DFT results

formula; space group; system; method; remark; result
InAl₂P₃; Cc, No. 9; Mg_Al center, Wyckoff position 4a (0.0, 0.25, 0.5); HSE06; -; "(0/-) acceptor level above the valence band 0.07 eV; (0/-) acceptor level below the conduction band 2.25 eV"
La₂AcHg; P4/mmm, No. 123; -; r2SCAN; -; ΔHf -0.3 eV per atom
ordered Mg₀.₂₅Cd₀.₇₅S; P4̄3m, No. 215; Li_Mg center; HSE06; -; "(+/-) transition level above the valence band 0.59 eV; (+/-) transition level below the conduction band 2.10 eV"
Sr₂PO₃N; Pnma, No. 62; Hᵢ center, Δμ at the growth limit of lowest defect ΔHf; r²SCAN with HSE06 band edges; -; formation energy with the Fermi level at midgap 1.23 eV
Lu3Al5O12; Ia-3d; neutral Lu vacancy, Lu-rich; r2SCAN; -; "defect formation energy (no ionic relaxation) 15.78 eV; ΔM_tot 3 Bohr magnetons"
NiCu₇; Fm3̄m, No. 225; dilute solid solution of silicon; r2SCAN; "it replaces Cu; with a chemical potential of 0.0 eV for the replaced atom"; impurity solution energy relative to its pure element -0.76 eV
orthorhombic MgSiN2; Pna21; interstitial N; HSE06; -; "(-/3-) transition level above the valence band 5.13 eV; (-/3-) transition level below the conduction band 0.40 eV"
baddeleyite (ZrO₂); -; Cl_O-N_O associate; HSE06; -; "total spin moment for q = +3 1 Bohr magnetons; total spin moment for q = 0 0 Bohr magnetons; total spin moment for q = -1 1 Bohr magnetons"
HfGa₂; I4₁/amd, No. 141; V_Hf⁰ center, hafnium chemical potential at its upper limit; r2SCAN; -; defect formation energy (no ionic relaxation) 2.53 eV
Ba₃Ag₄Bi₄(0 0 1) slab; Immm, No. 71; BaBi₂-terminated, with Ba beneath and, on the other side, Ba-terminated, with 2 Ag beneath; r²SCAN+rVV10; -; "average surface energy of the two slab faces 0.80 J/m^2; mean direction-averaged surface stress (tensile positive) 0.3 N/m"
HfAs₂O₇; P2₁/c, No. 14; Al_Hf center; HSE06; further charges may be stable; "(+/0) donor level above the valence band 0.48 eV; (+/0) donor level below the conduction band 5.76 eV; (0/-) acceptor level above the valence band 1.22 eV; (0/-) acceptor level below the conduction band 5.03 eV"
Zn₃GaAlSe₆; R3, No. 146; Ni_Zn center, Δμ at the growth limit of lowest defect ΔHf; r²SCAN with HSE06 band edges; -; formation energy with the Fermi level at midgap 0.43 eV
Mg17Al12; I-43m; dilute Cu solute; r2SCAN; it replaces Al; "enthalpy of solution at saturation 0.48 eV; volume difference relative to the pure host -8.6 Å³ per solute atom"
HP-clinoenstatite MgSiO₃; -; Mgᵢ center, Δμ at the growth limit of lowest defect ΔHf; r²SCAN with HSE06 band edges; further charges may be stable; formation energy with the Fermi level at midgap 3.22 eV
U₄Tc₇Si₆; Im3̄m, No. 229; -; r2SCAN; -; ΔHf -0.6 eV per atom
NbBr₄(0 0 1) slab; C2/m, No. 12; terminated by 2 Br, with Br beneath, from the bulk band edges; r²SCAN+rVV10; -; conduction band minimum below the vacuum level 5.4 eV